DFT results

rhombohedral Bi2Sb2S3Se3 (space group R3m) (+1.5% uniaxial strain along [1-100]) was studied in PET-OMat-S+D3(BJ) (machine-learned potential), where its strain energy equals 0.768 meV/atom and its uniaxial stress (+ tensile, − compressive) equals 0.676 GPa.
Within PET-OMat-S (machine-learned potential), Ga3AlN4 (space group P3m1) (+2% uniaxial strain along [0001], other dimensions held) is found to have a strain energy of 5.000 meV/atom and a uniaxial stress (+ tensile, − compressive) of 6.963 GPa.
monoclinic Zr2Ta3C5 (space group C2/m) (+1.5% biaxial strain in the (001) plane) was studied in MACE-MPA-0 (machine-learned potential), where its strain energy equals 11.42 meV/atom and its average in-plane stress (tensile positive) equals 10.06 GPa.
Within PET-MAD-S 1.6 (machine-learned potential), cubic NaAg3I4 (space group P-43m) (-1.5% biaxial strain in the (001) plane) is found to have a strain energy of 0.388 meV/atom and an average in-plane stress (tensile positive) of -0.127 GPa.
Within DFT-PBEsol, rhombohedral MgZnSn2O6 (space group R3) (+1% biaxial strain in the (0001) plane) is found to have a strain energy of 2.241 meV/atom and an average in-plane stress (tensile positive) of 3.453 GPa.
Within DFT-PBEsol, monoclinic ordered In0.5Ga0.5As (space group Cm) (+1.6% uniaxial strain along [010]) is found to have a strain energy of 1.437 meV/atom and a uniaxial stress (+ tensile, − compressive) of 1.232 GPa.
Within r2SCAN+rVV10, tetragonal ordered HgS0.5Te0.5 (space group P-4m2) (+1.5% uniaxial strain along [001], other dimensions held) is found to have a strain energy of 1.141 meV/atom and a uniaxial stress (+ tensile, − compressive) of 0.865 GPa.
trigonal GST147 (+1% biaxial strain in the (0001) plane) was studied in rev-vdW-DF2, where its strain energy equals 1.355 meV/atom and its average in-plane stress (tensile positive) equals 0.679 GPa.
A freestanding sheet of gallium monosulfide (GaS) (-0.75% uniaxial strain in its plane, at right angles to a shortest lattice vector) was studied in PET-OMAD-S+D3(BJ) (machine-learned potential), where its strain energy equals 0.428 meV/atom and its in-plane uniaxial stress (+ tensile, − compressive) equals -0.644 N/m.
Within vdW-DF, TiSn2S3Se3 (space group P3m1) (-0.8% biaxial strain in the (0001) plane) is found to have a strain energy of 1.304 meV/atom and an average in-plane stress (tensile positive) of -0.956 GPa.
Within PET-OMat-S (machine-learned potential), BaNb3O6 (space group R3m) (+0.5% uniaxial strain along [0001]) is found to have a strain energy of 0.264 meV/atom and a uniaxial stress (+ tensile, − compressive) of 1.288 GPa.
Within MACE-MPA-0+D3(BJ) (machine-learned potential), trigonal Sr3ZrTi2O9 (space group P-3m1) (+0.75% shear strain between [11-20] and [0001]) is found to have a strain energy of 0.245 meV/atom and a tangential stress of 0.817 GPa.
B20 cobalt monosilicide (space group P213) (+1.5% biaxial strain in the (111) plane, other dimensions held) was studied in PET-MAD-S 1.6 (machine-learned potential), where its strain energy equals 7.183 meV/atom and its average in-plane stress (tensile positive) equals 7.032 GPa.
Within PET-OMat-S (machine-learned potential), tetragonal Ba2FeSnO6 (space group P4/mmm) (-2.25% uniaxial strain along [001]) is found to have a strain energy of 4.231 meV/atom and a uniaxial stress (+ tensile, − compressive) of -4.398 GPa.
Ba2TiTaO6 (space group P4/mmm) (+1% biaxial strain in the (001) plane) was studied in MACE-MPA-0 (machine-learned potential), where its strain energy equals 2.616 meV/atom and its average in-plane stress (tensile positive) equals 2.989 GPa.
cubic strontium titanium trioxide (space group Pm-3m) (+0.8% uniaxial strain along [111]) was studied in DFT-PBE, where its strain energy equals 0.613 meV/atom and its uniaxial stress (+ tensile, − compressive) equals 2.158 GPa.
Within MACE-MPA-0 (machine-learned potential), monoclinic TiSi2O6 (space group C2) (-1% uniaxial strain along [010]) is found to have a strain energy of 0.313 meV/atom and a uniaxial stress (+ tensile, − compressive) of -0.654 GPa.
tetragonal MnGe4Se2Te3 (space group I4mm) (+2% uniaxial strain along [001], other dimensions held) was studied in SevenNet-l3i5 (machine-learned potential), where its strain energy equals 1.461 meV/atom and its uniaxial stress (+ tensile, − compressive) equals 0.893 GPa.
Within PBE+D3(BJ), trigonal ordered In0.75Ga0.25Se (space group P3m1) (+1% uniaxial strain along [1-100]) is found to have a strain energy of 0.528 meV/atom and a uniaxial stress (+ tensile, − compressive) of 0.611 GPa.
rhombohedral BAlSb2 (space group R3m) (-1% biaxial strain in the (0001) plane) was studied in MACE-MPA-0 (machine-learned potential), where its strain energy equals 1.180 meV/atom and its average in-plane stress (tensile positive) equals -0.782 GPa.
Within PET-OMat-S+D3(BJ) (machine-learned potential), InGaAl2N4 (space group P-42m) (+2.25% shear strain between [110] and [001]) is found to have a strain energy of 2.552 meV/atom and a tangential stress of 3.016 GPa.
Within GFN1-xTB (tight binding), rock-salt TiN (space group Fm-3m) (+1% uniaxial strain along [001]) is found to have a strain energy of 0.836 meV/atom and a uniaxial stress (+ tensile, − compressive) of 2.678 GPa.
Within DFT (LDA), Ti5Al2C3 MAX phase (+3% biaxial strain in the (0001) plane, other dimensions held) (remark: doubtful) is found to have a strain energy of 29.42 meV/atom.
monoclinic W3AlMo2N6 (space group Cm) (+2.25% shear strain between [001] and [010]) was studied in PET-MAD-S 1.6 (machine-learned potential), where its strain energy equals 2.986 meV/atom and its tangential stress equals 4.301 GPa.